Computed values

| compound | symmetry | case | theory | result |
|---|---|---|---|---|
| C | Fd-3m | Zn migration by the interstitial mechanism, diamond-cubic, charge +2 | r²SCAN | Em (3D) 0.65 eV |
| Mg4W2O9 | C2/c | (001) surface, ending in Mg over 3 O, from the bulk band edges | HSE | IP 3.0 eV |
| calcium pyroborate(10-3) | P21/c | O (out of CaBO4) termination above CaBO3 (out of CaBO4) and CaBO, from the bulk band edges | r²SCAN | electron affinity (EA) 0.7 eV |
| C7H14AgF3O3S4Si(10-1) | P21 | F termination above 2 H (out of H4F), a half-occupied layer of H2C4O2, O, H2F (out of H4F), SF, S, C and 2 H, from the bulk band edges | r2SCAN+rVV10 | electron affinity (EA) 2.1 eV |